Computed values

r²SCAN on HSE06 geometries gives S on O's site next to Ti on Hf's site in monoclinic HfO2 (P21/c) (charge -2, spin 1, on the O site with 3 Hf at a mean 2.08 Å, about C1 symmetry, nucleus: Ti with 6 O at 2.16 to 2.31 Å and 1 S at 2.33 Å, part of the defect and with the most spin) (remark: transition-metal guests' couplings missed their lab check; the orbital term is left out, and may be large; in a test radical the isotropic part was over 25% off the all-electron value) a dipolar hyperfine constant T for ⁴⁷Ti (A∥ = a_iso + 2T) of -2.58 MHz.
DD-PBE0 on HSE06 geometries gives a substitutional Ti impurity in diamond (carbon) (charge +1, spin 1/2, about C1 symmetry, nucleus: Ti with 12 C at 1.81 to 2.61 Å, part of the defect and with the most spin) (remark: transition-metal guests' couplings missed their lab check; the orbital term is left out, and may be large) a dipolar hyperfine constant T for ⁴⁷Ti (A∥ = a_iso + 2T) of -6.48 MHz.